First-principles data

AlB4P4Sb in I-4
functional: vdW-DF-cx
volume: 14.7 Å³/atom